Simulation summary

formula & space group & case & theory & remark & result \\
\hline
Ag$_2$PdSe$_2$ & Immm & - & r²SCAN & - & ΔE$_f$ -0.1 eV/atom \\
SrZrSb & I4/mmm & +2.4% biaxial strain in the (001) plane & TM & - & volume per atom 30 Å^3/atom \\
Ca$_2$Au$_4$AgSn$_3$ & P$\bar{4}$m2 & - & GGA-PBEsol & - & ρ$_{calc}$ 9.681 g/cm³; avg. NN distance r$_{NN}$ 2.812 Å; a-axis lattice constant 4.401 Å; lattice parameter c 11.79 Å; average nearest-neighbor distance at the 16-coordinate Ca site 3.528 Å \\
Cu2GeSeTe2 & Cmc21 & - & r²SCAN & - & ΔE$_f$ -0.2 eV/atom \\
Co5Ni3Pt2 & Amm2 & - & r²SCAN & - & longest Ni–neighbour distance in the first coordination sphere 2.673 Å \\
C$_6$H$_{14}$N$_8$NiO$_2$ & P2$_1$/c & 4 GPa & r2SCANh & - & calculated band gap 2.4 eV \\
BiPTe$_2$S$_4$ & P1 & - & DFT-LDA & - & calculated lowest direct band-gap energy E$_{dir}$ 1.130 eV \\
La$_6$IrO$_{12}$ & R$\bar{3}$ & under biaxial strain of +2% in the (0001) plane & SevenNet-l3i5+D3(BJ) (machine-learned potential) & - & energy relative to the unstrained structure 7.577 meV per atom; mean biaxial stress (tension positive) 3.696 GPa \\
AgSO3 & C2/m & - & r2SCAN+D3(BJ) & - & average nearest-neighbor distance at the 3-coordinate S site 1.510 Å \\
Pb$_2$Hg$_2$SSe$_3$ & R3m & - & LDA+U & doubtful: the gap is so narrow that the bands may be crossed or inverted & calculated lowest direct band-gap energy E$_{dir}$ 0.231 eV \\
CaO$_4$ & P2/m & - & r2SCAN+rVV10 & - & ΔE$_f$ -1.1 eV/atom \\
In$_4$Bi$_2$SeS & I$\bar{4}$m2 & - & rev-vdW-DF2 & doubtful: it includes the strain energy of another functional's geometry & ΔE$_f$ -0.2 eV/atom \\